| crystal | case | theory | remark | adsorption energy before reaction (negative if bound) [eV] | reaction energy (from the separated reactants to the separated products) [eV] | reaction energy (from the separated reactants to the adsorbed products, before desorption) [eV] | desorption energy of the gaseous product [eV] |
|---|---|---|---|---|---|---|---|
| (101) surface of α-cristobalite SiO2 with 4.9 Q³ silanols per nm² | reaction Al-O-H* + InMe3 → Al-O-InMe2* + CH4 (next cycle's ligand exchange; following O-H* + AlMe3 → O-AlMe2* + CH4 and then O-AlMe2* + H2O → O-AlMe(OH)* + CH4 and then O-AlMe(OH)* + H2O → O-Al(OH)2* + CH4; the grafted Al is bonded to one O and one OH of the surface), 1.63 nm² cell | r²SCAN+rVV10 | not checked against measurements; the reference surface relaxed to a lower form; the starting fragment isn't quite the equation's | -1.16 | -2.06 | -2.28 | 0.22 |